Computed values

| crystal | symmetry | method | result |
|---|---|---|---|
| Ru₂NbTi | Fm3̄m, No. 225 | isotropic Eliashberg theory in r2SCAN | r2SCAN superconducting transition temperature from isotropic Eliashberg theory 16.7 K |
| Cd₃SrO₄ | Cmmm, No. 65 | DFT (r2SCAN) | total magnetic moment per atom 0.00 μB/atom |
| ZnLi₂F₄ | C2/m, No. 12 | rev-vdW-DF2 | heat of formation -2.77 eV atom⁻¹ |
| WO2Br2 | Cc | r2SCAN+D4 | mass density 5.55 g/cm3; formation energy ΔE_cp relative to the most competing phases -32 meV/atom |